Compound; Case; Functional; Remark; E_kin(reflected He) [eV]; Ratio of outgoing to incoming kinetic energy for scattered helium [%]; Polar exit angle θ_f of scattered He, measured from the normal [°]; lab-frame scattering angle of reflected He w.r.t. its incident direction [°]
bare W(100); one impact of a neutral 8 eV He atom, incident along the normal, on a line that passes 0.90 Å from W at the top and 1.31 Å from W 1.5 Å below the top, slab at 0 K; r2SCAN molecular dynamics; "not checked against measurements; one trajectory, not a mean"; 7.60; 95.0; 57; 123